r2SCAN gives monoclinic Li₃Cr₂ZrS₆ (C2/m, no. 12) a volume of 16.9 Å3/atom.

r2SCAN predicts that orthorhombic Co₃Ga₂Ge (Cmmm, no. 65) has a ratio of absorption cross-section to particle volume for a small sphere suspended in water at wavelengths of 400 to 700 nm of 18 μm²/μm³ and a ratio of absorption cross-section to particle volume for a small sphere suspended in water at wavelengths of 700 to 1350 nm of 9.9 μm²/μm³.